Computed values

| formula | method | remark | result |
|---|---|---|---|
| a single W adatom on Cu(100) with Mn in a quarter of its top layer | transition-state theory on r²SCAN+rVV10 | not checked against measurements; the adatom is metastable, as it's lower once it enters or rearranges the surface; functionals disagree on its spin; the added element's arrangement is assumed; the prefactor is assumed, and may be tenfold off | atomic exchange rate per path, adatom with surface atom, at 25 °C 410 s⁻¹; atomic exchange rate per path, adatom with surface atom, at 100 °C 58000 s⁻¹; atomic exchange rate per path, adatom with surface atom, at 250 °C 1.7e+07 s⁻¹; atomic exchange rate per path, adatom with surface atom, at 400 °C 4.4e+08 s⁻¹ |
| one Mo adatom on Mo(110) with substitutional Ni at x = 0.25 in the first atomic layer | transition-state theory on r²SCAN+rVV10 | not checked against measurements; the added element's arrangement is assumed; the prefactor is assumed, and may be tenfold off | atomic exchange rate per path, adatom with surface atom, at 25 °C 1.3e-06 s⁻¹; atomic exchange rate per path, adatom with surface atom, at 100 °C 0.0063 s⁻¹; atomic exchange rate per path, adatom with surface atom, at 250 °C 100 s⁻¹; atomic exchange rate per path, adatom with surface atom, at 400 °C 22000 s⁻¹ |
| isolated Cu adatom on one pseudomorphic Cu layer grown on Ta(110) | transition-state theory on r²SCAN+rVV10 | not checked against measurements; the search for paths was incomplete; the adatom is metastable, as it's lower once it enters or rearranges the surface; a saddle lies slightly off the traced path; the adatom is partly embedded, or the surface buckles under it; the added element's arrangement is assumed; the prefactor is assumed, and may be tenfold off; only a scale, as the barrier is under 3 kT | atomic exchange rate per path, adatom with surface atom, at 25 °C 1.2e+12 s⁻¹; atomic exchange rate per path, adatom with surface atom, at 100 °C 2e+12 s⁻¹; atomic exchange rate per path, adatom with surface atom, at 250 °C 4.2e+12 s⁻¹; atomic exchange rate per path, adatom with surface atom, at 400 °C 6.7e+12 s⁻¹ |
| isolated Ru adatom on Au(100) | transition-state theory on RPBE with r²SCAN+rVV10's prefactor | the same calculation in r2SCAN+rVV10 missed its lab check on barriers; the adatom is metastable, as it's lower once it enters or rearranges the surface; the prefactor is assumed, and may be tenfold off | atomic exchange rate per path, adatom with surface atom, at 25 °C 8.7e+09 s⁻¹; atomic exchange rate per path, adatom with surface atom, at 100 °C 3.1e+10 s⁻¹; atomic exchange rate per path, adatom with surface atom, at 250 °C 1.3e+11 s⁻¹ |
| isolated Ni adatom on one pseudomorphic Ni layer grown on Ru(0001) | transition-state theory on PBEsol | not checked against measurements; it's partly embedded in the top layer; the added element's arrangement is assumed; the prefactor is assumed, and may be tenfold off | atomic exchange rate per path, adatom with surface atom, at 25 °C 400000 s⁻¹; atomic exchange rate per path, adatom with surface atom, at 100 °C 1.1e+07 s⁻¹; atomic exchange rate per path, adatom with surface atom, at 250 °C 4.8e+08 s⁻¹; atomic exchange rate per path, adatom with surface atom, at 400 °C 4e+09 s⁻¹ |
| single Cu adatom on the Cu/W(110) surface alloy with 25% Cu in the top layer | transition-state theory on PBEsol with r²SCAN+rVV10's prefactor | not checked against measurements; the added element's arrangement is assumed; the prefactor is assumed, and may be tenfold off | atomic exchange rate per path, adatom with surface atom, at 25 °C 0.11 s⁻¹; atomic exchange rate per path, adatom with surface atom, at 100 °C 52 s⁻¹; atomic exchange rate per path, adatom with surface atom, at 250 °C 60000 s⁻¹; atomic exchange rate per path, adatom with surface atom, at 400 °C 3e+06 s⁻¹ |